Within PBEsol, the titanium oxide TiO2 (space group #154) ((0001) in-plane biaxial strain of +0.8%) is found to have an energy relative to the unstrained cell of 0.428 meV/atom and a mean in-plane stress, positive in tension of 0.544 GPa.

Zn3PSb (space group Pmm2) (+2.4% biaxial strain in the (001) plane, other dimensions held) was studied in MACE-MPA-0 (machine-learned potential), where its energy relative to the unstrained cell equals 8.515 meV/atom and its mean in-plane stress, positive in tension equals 2.417 GPa.

zincite (ZnO) (uniaxial strain ε = -1% along [0001]) was studied in PBE, where its energy relative to the unstrained cell equals 0.575 meV/atom and its uniaxial stress, positive in tension equals -1.341 GPa.

ordered Mg0.75Zn0.25O (space group #25) ((010) in-plane biaxial strain of -0.75%) was studied in PBEsol, where its energy relative to the unstrained cell equals 1.138 meV/atom and its mean in-plane stress, positive in tension equals -2.014 GPa.

Within rev-vdW-DF2, WPbS2Se2 (space group #10) (uniaxial strain ε = +1.6% along [001]) is found to have an energy relative to the unstrained cell of 1.304 meV/atom and a uniaxial stress, positive in tension of 0.988 GPa.

ordered AlAs0.5Sb0.5 (space group #8) ((100) in-plane biaxial strain of -1.6%) was studied in PBEsol, where its energy relative to the unstrained cell equals 5.718 meV/atom and its mean in-plane stress, positive in tension equals -2.204 GPa.

Within PBEsol, SnPbSTe (space group #160) ((0001) in-plane biaxial strain of -0.5%) is found to have an energy relative to the unstrained cell of 0.321 meV/atom and a mean in-plane stress, positive in tension of -0.361 GPa.

Within SCC-DFTB (tight binding), Si-XII ((0001) in-plane biaxial strain of -1%) is found to have an energy relative to the unstrained cell of 2.380 meV/atom and a mean in-plane stress, positive in tension of -2.122 GPa.

Within MACE-MPA-0 (machine-learned potential), the Y-Ga compound YGa2 (space group #191) (uniaxial strain ε = +1.5% along [0001]) is found to have an energy relative to the unstrained cell of 0.939 meV/atom and a uniaxial stress, positive in tension of 0.984 GPa.

3R-MoSSe (uniaxial strain ε = +1% along [11-20]) was studied in SevenNet-l3i5+D3(BJ) (machine-learned potential), where its energy relative to the unstrained cell equals 0.727 meV/atom and its uniaxial stress, positive in tension equals 1.271 GPa.

Within PBE, the sodium gold copper phosphide Na4AuCuP2 (space group #12) ((100) in-plane biaxial strain of -1.5%) is found to have an energy relative to the unstrained cell of 1.958 meV/atom and a mean in-plane stress, positive in tension of -0.957 GPa.

Within EAM (force field), the W-Mo compound W5Mo (space group #65) (uniaxial strain ε = -1% along [100]) is found to have an energy relative to the unstrained cell of 1.999 meV/atom and a uniaxial stress, positive in tension of -4.039 GPa.